MgZn3Te4 (P3m1)
functional: DFT-PBEsol
formation energy: -0.49 eV/atom

KAg2CuO2 (I4/mmm)
functional: LAK
remark: doubtful: it includes the strain energy of another functional's geometry
formation energy: -0.64 eV/atom

rhombohedral lanthanum gallate
functional: MACE-MPA-0+D3(BJ) (machine-learned potential)
formation energy: -2.95 eV/atom

CuGa3As2Te2 (P-4m2)
functional: WC
remark: doubtful: it includes the strain energy of another functional's geometry
formation energy: -0.23 eV/atom

rubidium tetrabromozincate (I4/mmm)
functional: AM05
formation energy: -1.54 eV/atom

In2 Pd2 Sc1 (P-3m1)
functional: revTPSS
formation energy: -0.66 eV/atom

Cu5 Ti1 (Cmmm)
functional: MACE-MPA-0 (machine-learned potential)
formation energy: 0.00 eV/atom

ordered HfTe0.5Se2.5 (Pm)
functional: HSE06+D3(BJ)
formation energy: -1.14 eV/atom

WCoP (P-62m)
functional: MACE-MPA-0 (machine-learned potential)
formation energy: -0.45 eV/atom

In2 O8 Sn1 Te1 (Cmmm)
functional: MACE-MPA-0+D3(BJ) (machine-learned potential)
formation energy: -1.66 eV/atom

Cr1 N6 Ti3 V2 (C2/m)
functional: DFT-PBEsol
formation energy: -1.44 eV/atom

As1 Ga2 In3 Sb4 (Imm2)
functional: PET-MAD-S 1.6 (machine-learned potential)
formation energy: -0.25 eV/atom

Co1 P1 Ta4 (I422)
functional: TM
remark: doubtful: it includes the strain energy of another functional's geometry
formation energy: -0.63 eV/atom

Be2 Ge1 P4 Sn1 (I-4)
functional: DFT (r2SCAN)
formation energy: -0.30 eV/atom

Ba1 Ca1 Cu2 P2 (P-3m1)
functional: DFT-PBEsol
formation energy: -0.84 eV/atom

ordered ZrS1.25Se0.75 (Pm)
functional: optB88-vdW
remark: doubtful: it includes the strain energy of another functional's geometry
formation energy: -1.73 eV/atom

Ga3 P4 Sb1 (P3m1)
functional: DFT-PBEsol
formation energy: -0.13 eV/atom

As1 La1 Ni1 (P63/mmc)
functional: SevenNet-0 (machine-learned potential)
formation energy: -1.08 eV/atom

Pb1 Se1 Sn1 Te1 (Pmc21)
functional: rVV10
formation energy: -0.40 eV/atom

Ge1 Mg3 Se8 Zn3 (C2/m)
functional: DFT-PBEsol
formation energy: -0.68 eV/atom

Ag2 Ge1 Mg1 O4 (I-4)
functional: optB88-vdW
remark: doubtful: it includes the strain energy of another functional's geometry
formation energy: -1.51 eV/atom

ordered Ga0.5Al0.5Sb (P21/m)
functional: DFT-PBEsol
formation energy: -0.01 eV/atom

Ba1 Pb4 S6 Sn1 (C2/m)
functional: DFT (r2SCAN)
formation energy: -0.93 eV/atom

Cu1 Nb1 Ti1 W1 (Pmmm)
functional: hybrid DFT (HSE06)
remark: doubtful: it includes the strain energy of another functional's geometry
formation energy: 0.08 eV/atom